formula, case, method, remark, result
"nitrogen incorporated in place of oxygen in an amorphous oxide of In, Ga and Zn in the atomic ratio 2:1:2", "E_F at CBM, vs. ½N2 and ½O2, original O-site coordination: 1 Ga (1.90 Å) + 2 In (2.04, 2.11 Å)", DD-PBE0, "a learned potential made the glass; not checked against measurements, and a related check on crystals missed; a single hole may be bound too weakly; one site in one model", ΔE_f (charge 0) 4.77 eV
a-InGaZnO4 (cooling rate 3 K/ps), "Zn atom (bonded to 5 O at 2.00 to 2.40 Å), pristine, quenched model 5", r2SCAN with semicore states, such values missed their lab check; a learned potential made the glass, ⁶⁷Zn quadrupolar coupling constant C_Q -22.9 MHz
ionizing collision of an electron with a free CuCl(CO) molecule producing Cu(CO) + Cl⁺ + 2e, -, r2SCAN-D4//ωB97X-D3(BJ), not checked against measurements, thermochemical threshold at 0 K 18.11 eV
clean (111) surface of copper, "full inhibitor layer of tris(dimethylamino)(methyl)silane (bound by SiMe(NMe2)3 → SiC7H20N3* + ½ H2), inhibitor coverage 2.0 nm⁻² (molecules), 1.48 nm² cell", r2SCAN+rVV10, the full layer is unfavourable at 200 °C and 100 Pa; this layer may not form, "widest opening diameter with the most weakly bound molecule removed 6.4 Å; van der Waals footprint of the molecules as a fraction of the surface area 0.94; maximum pinhole diameter 1.5 Å; average layer height above the surface, taken at the molecules' uppermost atoms 7.4 Å"
CH3NHCH2 adsorbed on Al/Co-terminated CoAl(110), -, rev-vdW-DF2, -, nearest-neighbour C_ads–Co_surf distance 2.03 Å; nearest-neighbour C_ads–Al_surf distance 2.44 Å; nearest-neighbour H_ads–Co_surf distance 1.73 Å; nearest-neighbour N_ads–Al_surf distance 2.03 Å; max. C-H bond length (adsorbate) 1.18 Å; max. C-N bond length (adsorbate) 1.50 Å
"hydroxylated monoclinic HfO2(001), with 7.6 bridging OH per nm²", "reaction O-H* + GaMe3 → O-GaMe2* + CH4 (first ligand exchange), calculated in a cell of 1.06 square nanometers", r2SCAN+rVV10, -, zero-point energy correction to the activation barrier from the adsorbed state -0.11 eV; ZPE correction to the TS energy (relative to separated reactants) -0.04 eV; ΔZPE of adsorption prior to reaction 0.06 eV; ΔZPE (separated reactants → separated products) 0.03 eV
gas-phase dissociative ionization e⁻ + RhCp(CO)(NCMe) → RhCp(CO)⁺ + MeCN + 2 e⁻, NCMe: acetonitrile, B2GP-PLYP-D3(BJ)//ωB97X-D3(BJ), not checked against measurements, thermochemical threshold at 0 K 8.38 eV
isolated neutral B–Xe atom pair, "zero of energy at infinitely separated atoms, lowest electronic state obtained", scalar-relativistic LDA, not checked against measurements, pair potential V(r) at r = 1.6 Å 5.725 eV; pair potential V(r) at r = 1.8 Å 2.431 eV; pair potential V(r) at r = 2 Å 0.918 eV; pair potential V(r) at r = 2.2 Å 0.213 eV; pair potential V(r) at r = 2.4 Å -0.103 eV; pair potential V(r) at r = 2.6 Å -0.224 eV